Calculated properties

## 0.50 ML O/W(110) in the (2×1) phase (3-fold hollow sites), reaction [C4H9S]* + MoCl5 → Cl* + [C4H9S]MoCl4* at a full inhibitor layer of butanethiol (bound by BuSH → C4H9S* + ½ H2; 5.3 per nm²), less one molecule per cell,, at a gas pressure of 10 Pa, in a 1.70 nm² simulation cell
transition-state theory on r2SCAN+rVV10 results
remark: not checked against measurements; each molecule is taken to wait as the bound ion; from a constrained structure, not a true saddle; the reference layer relaxed to a lower form; the top may be a constrained point on the way into the layer; with estimated vibrations
log10 of the reverse rate constant in s⁻¹ at 400 °C: 10.6

## clean Mo(110) surface, reaction Mo(CO)6 → Mo(CO)5* + CO* at a full inhibitor layer of hexafluoroacetylacetone (enol) (bound by Hhfac → C5HO2F6* + ½ H2; 2.6 per nm²), less one molecule per cell,, at a gas pressure of 10 Pa, in a 1.54 nm² simulation cell
transition-state theory on r2SCAN+rVV10 results
remark: not checked against measurements; from a constrained structure, not a true saddle; the top may be a constrained point on the way into the layer; with estimated vibrations
log10 of the reverse rate constant in s⁻¹ at 250 °C: -17.7
log10 of the reaction probability at 250 °C: -0.2

## clean TiN(100) surface, reaction [C6H5S]* + Mo(CO)6 → [C6H5S]Mo(CO)5* + CO at a full inhibitor layer of benzenethiol (bound by PhSH → C6H5S* + ½ H2; 2.8 per nm²), less one molecule per cell,, at a gas pressure of 10 Pa, in a 1.78 nm² simulation cell
transition-state theory on r2SCAN+rVV10 results
remark: not checked against measurements; with estimated vibrations
log10 of the reverse rate constant in s⁻¹ at 250 °C: 9.3
log10 of the reaction probability at 250 °C: -9.3

## hydroxyl-covered (1̄11) face of monoclinic-phase HfO₂ with 2.3 singly coordinated and 2.3 bridging OH species per nm², reaction O-H* + HfCp(NMe2)3 → O-Hf(C5H5)(NMe2)2* + HNMe2 (HfCp(NMe2)3 = (cyclopentadienyl)tris(dimethylamido)hafnium), at a gas pressure of 10 Pa, in a 1.31 nm² simulation cell
transition-state theory on HSE06-D3(BJ)//r2SCAN+rVV10 results
remark: r2SCAN+rVV10 missed its lab check on sticking probabilities; a lower path may exist
log10 of the reverse rate constant in s⁻¹ at 250 °C: 9.7
log10 of the reaction probability at 250 °C: 0.0

## clean Cu(111) surface, reaction Ru(tmm)(CO)3 → Ru(tmm)(CO)2* + CO* (Ru(tmm)(CO)3 = tricarbonyl(trimethylenemethane)ruthenium) at a full inhibitor layer of imidazole (bound by imidazole → C3H3N2* + ½ H2; 6.1 per nm²), at a gas pressure of 10 Pa, in a 1.48 nm² simulation cell
transition-state theory on rev-vdW-DF2//r2SCAN+rVV10 results
remark: not checked against measurements; a higher saddle may lie on the way; a product has no bond to the surface, and might desorb; a surface atom is drawn up, over an unknown barrier; from a constrained structure, not a true saddle; with estimated vibrations
log10 of the reverse rate constant in s⁻¹ at 250 °C: 3.4

## amorphous Al2O3 with 7.2 OH per nm², reaction O-[C4H12NSi]* + WCl5 → O-WCl4* + [C4H12NSi]Cl at a full inhibitor layer of bis(dimethylamino)dimethylsilane (bound by SiMe2(NMe2)2 + H* → SiC4H12N* + C2H7N; 1.8 per nm²), 1.11 nm² cell, gas at 10 Pa
transition-state theory on rev-vdW-DF2//r2SCAN+rVV10 results
remark: not checked against measurements; from a constrained structure, not a true saddle; one patch of a glass that a learned potential made; the slab has a lower form; the true top may be higher; with estimated vibrations
log10 of the reverse rate constant in s⁻¹ at 400 °C: 7.8
log10 of the reaction probability at 400 °C: -3.4